DFT results

Crystal, Space group, System, Functional, Electronic DOS in a window of about ±0.2 eV centered on the Fermi energy [states/eV per atom]
C1 N2 Nb1 Ta2, Pm, "ε_[010] = +2.25%, uniaxial", r²SCAN+rVV10, 0.215